DFT results

Task: estimate the HSE06 result for a Ga vacancy with added 2 H near the interface of Al2SiO5 on GaN(0001) (3.5 Å into the GaN from interface 1, the Ga face, (0001), of GaN against Al2SiO5) (remark: one site in one model; a metastable level; includes a wider rearrangement of the stack; an unsure charge correction; a broken-symmetry spin state; this method missed its lab check).
Answer: +2/+1 trap level above the GaN valence band edge 1.63 eV

Q: What does r2SCAN give for an N vacancy near the interface of Si3N4 on GaN(1-100) (2.5 Å into the amorphous Si3N4 from interface 2, at a site bonded to 3 Si) (remark: one site in one model; one charge is only metastable; the same calculation in HSE06 missed its lab check)?
A: The +1/0 trap level above the GaN valence band edge is 2.50 eV and the 0/-1 trap level above the GaN valence band edge is 3.24 eV.

Task: estimate the r2SCAN result for an O vacancy with 2 N in place of 2 O beside it near the interface of SiO2 on the polar faces of GaN (0.7 Å into the amorphous SiO2 from interface 1, the Ga face, (0001), of GaN against SiO2) (remark: one site in one model; one charge is only metastable; the defect moves or rebonds away from this site; includes a wider rearrangement of the stack; the same calculation in HSE06 missed its lab check).
Answer: 0/-1 trap level above the GaN valence band edge 2.70 eV and -1/-2 trap level above the GaN valence band edge 3.25 eV

Q: What does TASK give for an N vacancy with added 2 F near the interface of HfO2 on GaN(0001) (1.5 Å into the GaN from interface 1, the Ga face, (0001), of GaN against HfO2) (remark: one site in one model; includes a wider rearrangement of the stack; the same calculation in HSE06 missed its lab check)?
A: The +1/-1 trap level above the GaN valence band edge is 3.03 eV.

Q: What does HISS give for O vacancy close to the GaN(0001)/Al₂O₃ interface (1.1 Å into amorphous Al₂O₃ from interface 1 (Ga face, (0001), of GaN)) (remark: one site in one model; a metastable level in HSE06; includes a wider rearrangement of the stack; the same calculation in HSE06 missed its lab check)?
A: The +1/0 trap level above the GaN valence band edge is 3.04 eV.

Task: estimate the HSE06 result for an Al-vacancy defect near the interface of pseudomorphically strained Al₀.₂₅Ga₀.₇₅N on GaN(0001) (in Al₀.₂₅Ga₀.₇₅N, 6.1 Å from interface 2 (GaN (0001̄), N face, against Al₀.₂₅Ga₀.₇₅N), 4 N neighbours) (remark: one site in one model; not converged with the cell's size; this method missed its lab check).
Answer: -2/-3 trap level above the GaN valence band edge 2.05 eV, energy from the -2/-3 defect transition level up to the GaN CBM 1.16 eV, -2/-3 trap level above the Al₀.₂₅Ga₀.₇₅N valence band edge 2.32 eV and energy from the -2/-3 defect transition level up to the Al₀.₂₅Ga₀.₇₅N CBM 1.39 eV

Task: estimate the HISS result for vacant Ga site near the interface of pseudomorphic Al₀.₅Ga₀.₅N on GaN(0001) (4.1 Å into Al₀.₅Ga₀.₅N from interface 1, Ga-face (0001) GaN against Al₀.₅Ga₀.₅N, site bonded to 4 N) (remark: one site in one model; the defect moves or rebonds away from this site; not converged with the cell's size; the same calculation in HSE06 missed its lab check).
Answer: +4/+3 trap level above the GaN valence band edge 0.50 eV